Simulation summary

With transition-state theory on rev-vdW-DF2//r²SCAN+rVV10, we obtain for the reaction O-H* + MoO2Cl2 → O-MoO2Cl* + HCl at a full inhibitor layer of 3-hexyne (bound by hexyne + H* → C6H11*; 2.5 per nm²), less one molecule per cell, on amorphous HfO2 surface with an OH density of 6.7 nm⁻² (1.19 nm² periodic slab, gas held at 10 Pa) (remark: not checked against measurements; from a constrained structure, not a true saddle; one patch of a glass that a learned potential made; with estimated vibrations) a log10 of the reverse rate constant in s⁻¹ (400 °C) of 11.3 and a log10 of the reaction probability per collision (400 °C) of -0.1.
Calculations on the reaction Ru(tmm)(CO)3 → C7H5O3Ru* + H* (by C-H scission; Ru(tmm)(CO)3 = tricarbonyl(trimethylenemethane)ruthenium) at a full inhibitor layer of 1,2-ethanedithiol (bound by ethanedithiol → C2H5S2* + ½ H2; 3.2 per nm²) on bare Ru(0001) (1.57 nm² cell, gas at 10 Pa) with transition-state theory on optB88-vdW//r²SCAN+rVV10 (remark: not checked against measurements; with estimated vibrations) yield a log10 of the rate constant of the reaction from the adsorbed state in s⁻¹ (250 °C) of 2.6.
Calculations on bis(ethylcyclopentadienyl)ruthenium adsorbed on a full inhibitor layer of (dimethylamino)trimethylsilane (bound by SiMe3(NMe2) → SiC3H9* + C2H6N*; 0.7 per nm²) on dried amorphous SiO2 surface exposing strained Si sites (free OH density 1.4 nm⁻²) (1.45 nm² periodic slab, gas held at 10 Pa) with transition-state theory on HSE06-D3(BJ)//r²SCAN+rVV10 (remark: not checked against measurements; one patch of a glass that a learned potential made; the slab has a lower form; with estimated vibrations) yield a log10 of the equilibrium fractional coverage by the intact molecule, ignoring reactions (250 °C) of -4.0.
With transition-state theory on optB88-vdW//r²SCAN+rVV10, we obtain for bis(tert-butylimido)bis(dimethylamido)molybdenum adsorbed on a full inhibitor layer of aniline (bound by aniline → C6H6N* + ½ H2; 2.7 per nm²), less one molecule per cell, on bare W(110) (1.48 nm² cell, gas at 10 Pa) (remark: not checked against measurements; with estimated vibrations) a log10 of the equilibrium fractional coverage by the intact molecule, ignoring reactions (250 °C) of -3.6.
Calculations on the reaction Ru(EtCp)(NC4H4) → C11H12NRu* + H* (by C-H scission, on the surface's metal atoms; Ru(EtCp)(NC4H4) = (ethylcyclopentadienyl)(pyrrolyl)ruthenium) at a full inhibitor layer of acetylacetone (enol) (bound by Hacac → C5H7O2* + ½ H2; 3.4 per nm²) on pristine (100) surface of TiN (cell footprint 1.78 nm²) with r²SCAN+rVV10 (remark: not checked against measurements; from a constrained structure, not a true saddle) yield a transition-state energy (relative to the separated reactants) of 4.21 eV and a shift of the transition-state energy by the inhibitor (inhibited less uninhibited surface, each at its best site) of 4.73 eV.
Calculations on HfCl4 adsorbed on a full inhibitor layer of acetic acid (bound by AcOH → C2H3O2* + ½ H2; 6.7 per nm²) on pristine Cu(111) (cell footprint 1.48 nm²) with transition-state theory on rev-vdW-DF2//r²SCAN+rVV10 (remark: not checked against measurements; the inhibitors move aside, over an unknown barrier; with estimated vibrations) yield a log10 of the rate constant of molecular desorption in s⁻¹ (250 °C) of 10.1 and a log10 of the rate constant of molecular desorption in s⁻¹ (350 °C) of 11.2.